Q: What does detailed balance with unit sticking on r2SCAN+rVV10//rev-vdW-DF2 give for HCHO on the Si-terminated (111) surface of NiSi2 (remark: the same calculation in rev-vdW-DF2 missed its lab check on binding energies)?
A: The log10 of the desorption rate constant in s⁻¹ (200 °C) is 0.9, the log10 of the desorption rate constant in s⁻¹ (300 °C) is 3.7 and the log10 of the desorption rate constant in s⁻¹ (400 °C) is 5.6.

Q: What does detailed balance with unit sticking on RPBE//rev-vdW-DF2 give for SiBr2I2 adsorbed on the Si-terminated HfSi(210) surface (b < c < a) (remark: the same calculation in rev-vdW-DF2 missed its lab check on binding energies; an adsorbate has partly split; some starts fell apart, so it may be short-lived)?
A: The log10 of the desorption rate constant in s⁻¹ (200 °C) is 3.8, the log10 of the desorption rate constant in s⁻¹ (300 °C) is 6.0 and the log10 of the desorption rate constant in s⁻¹ (400 °C) is 7.5.